AlBiLaO₄Sr₂ (P4/nmm, No. 129) (wavelength: 633, thickness: 10) was studied in GGA-PBEsol, where its difference in reflectivity between polarization directions at a wavelength of 633 nm equals 22 points, its mean absorption cross section per unit volume of a small sphere in water at wavelengths from 400 to 700 nm equals 5.2 μm² per μm³, its mean absorption cross section per unit volume of a small sphere in water at wavelengths from 700 to 1350 nm equals 27.4 μm² per μm³ and its average interband ε2 from 800 to 2500 nm equals 0.2.
Within r²SCAN, ordered In₀.₅Al₀.₅Sb (I4̄2d, No. 122) is found to have a r2SCAN high-frequency relative permittivity of 12.02.